Calculated properties

Compound	Space group	Case	Theory	Remark	Result
monoclinic hafnia	-	C at an interstitial site, overall spin moment 1 μB when the defect charge is -3, 0 μB when it is -4, metastable arrangement when it is -4	r2SCAN + one-dimensional multiphonon theory with HSE06 coupling	one charge is never the lowest (negative U); the same atoms are lower as another defect; the repulsion is overstated; such values missed their lab check badly, and real capture can be far faster	direct multiphonon capture cross-section at 300 K (electron capture at charge -3) 9.7e-21 cm²
wurtzite gallium(III) nitride	-	Ge-on-Ga substitution paired with H at an interstitial site, overall spin moment 1 μB when the defect charge is +1, 0 μB when it is 0, metastable arrangement when it is +1	DD-r2SCAN + one-dimensional multiphonon theory with HSE06 coupling	one charge is never the lowest (negative U); the pair isn't bound at some charges; such values missed their lab check badly, and real capture can be far faster	direct multiphonon capture cross-section at 300 K (electron capture at charge +1) 8.3e-15 cm²; direct multiphonon capture cross-section at 300 K (hole capture at charge 0) 1.7e-17 cm²
4H-SiC	P63mc	Be on C's site, on the quasi-cubic site of C, net spin 1 μB at charge +3 and 0 μB at charge +2	DD-r2SCAN + one-dimensional multiphonon theory with HSE06 coupling	it has rearranged away from the named sites; a lower electronic state was found; from an extrapolated curve; other routes probably dominate; such values missed their lab check badly, and real capture can be far faster	direct multiphonon capture cross-section at 300 K (electron capture at charge +3) 6.2e-23 cm²